We ran DFT-PBEsol on Sb4As2SeS2 in C2/m and found that its crystal density is 5.610 g cm⁻³, its average nearest-neighbor distance ⟨d$_{NN}$⟩ is 2.707 Å, its length of lattice vector a is 13.28 Å, its unit cell dimension b is 3.936 Å, its lattice constant c is 10.10 Å and its lattice parameter β (conventional cell) is 119.1 deg.